* Si₃N₄(0001) (β phase, NH₂: 6.0 nm⁻², NH: 6.0 nm⁻²), surface N atom (bonded to 2 H and Si, and to Hf of the adsorbate; donating an H bond to N; 0.2 Å above the adsorbate-free surface's top heavy atom) beside the adsorbed product of the step N-Hf(NEtMe)3* + N2H4 → N-Hf(NEtMe)2(NHNH2)* + HNEtMe (earlier: Hf(NEtMe)4 binds at N-H and loses NEtMe as HNEtMe), coverage 0.67 per nm²: PBEsol ΔSCF on r2SCAN+rVV10 geometries (remark: its lab check passed, but had no case like this; the product may have lower forms) N 1s core-level binding energy (CLBE, from the surface's pre-adsorption vacuum level, aligned to one measured peak) 402.19 eV, binding energy offset of the nitrogen 1s photoemission peak from the substrate's own peak 1.64 eV